Crystal; Case; Theory; Remark; Result
the second transition state in the aqueous cleavage of the Si-C bond of Si(OH)3-CH3 (a cluster model of a low-k organosilicate) by OH⁻; "6 further explicit waters, etchant at 1 mol/L, associative path; at this point: Si-C breaks and H transfer"; ωB97M-V/SMD//B3LYP-D4; -; "Wiberg bond order (WBO) of the silicon–carbon bond to the leaving group 0.20; intrinsic atomic orbital (IAO) charge on the Si center 1.87 e; partial charge on the leaving carbon from intrinsic atomic orbital analysis -1.06 e"
the first transition state in the aqueous cleavage of the Si-C bond of Si(OH)3-CH3 (a cluster model of a low-k organosilicate) by F⁻; "4 further explicit waters, etchant at 1 mol/L, associative path; at this point: Si-F forms"; ωB97M-V/SMD//B3LYP-D4; -; "Wiberg bond order (WBO) of the silicon–carbon bond to the leaving group 0.79; intrinsic atomic orbital (IAO) charge on the Si center 1.82 e; partial charge on the leaving carbon from intrinsic atomic orbital analysis -0.93 e; Si-F Wiberg bond order (forming bond) 0.19"
second transition state in the aqueous oxidation of the Si-C bond of Si(OH)2F-CH3 (a cluster model of a low-k organosilicate) by H2O2 with F⁻; "3 further explicit waters, etchant at 1 mol/L, its parts already together, multistep oxidation; at this point: C-O forms, Si-C breaks, O-O breaks and H transfer"; ωB97M-V/SMD//B3LYP-D4; probably too high, as this functional overestimates saddles with a long O-O bond; "Wiberg bond order (WBO) of the silicon–carbon bond to the leaving group 0.52; intrinsic atomic orbital (IAO) charge on the Si center 1.88 e; partial charge on the leaving carbon from intrinsic atomic orbital analysis -0.80 e"
the second intermediate in the aqueous oxidation of the Si-C bond of Si(OH)F2-CH2SiH3 (a cluster model of SiC or SiCO) by peracetic acid; "3 further explicit waters, etchant at 1 mol/L, multistep oxidation; at this point: adduct"; ωB97M-V/SMD//B3LYP-D4; -; "Wiberg bond order (WBO) of the silicon–carbon bond to the leaving group 0.72; intrinsic atomic orbital (IAO) charge on the Si center 1.80 e; partial charge on the leaving carbon from intrinsic atomic orbital analysis -1.11 e"
the second transition state in the aqueous cleavage of the Si-C bond of Si(OH)2F-CH2SiH3 (a cluster model of SiC or SiCO) by HF with H3O⁺; "3 further explicit waters, etchant at 1 mol/L, its parts already together, associative path; at this point: Si-C breaks and H transfer"; ωB97M-V/SMD//B3LYP-D4; -; "Wiberg bond order (WBO) of the silicon–carbon bond to the leaving group 0.49; intrinsic atomic orbital (IAO) charge on the Si center 1.91 e; partial charge on the leaving carbon from intrinsic atomic orbital analysis -1.09 e"
intermediate in the aqueous cleavage of the Si-C bond of Si(OH)3-CH2F (a cluster model of a low-k film, as made or after a plasma) by acid hydrolysis with H3O⁺; "3 further explicit waters, etchant at 1 mol/L, associative path; at this point: adduct"; ωB97M-V/SMD//B3LYP-D4; -; "Wiberg bond order (WBO) of the silicon–carbon bond to the leaving group 0.74; intrinsic atomic orbital (IAO) charge on the Si center 1.79 e; partial charge on the leaving carbon from intrinsic atomic orbital analysis -0.38 e"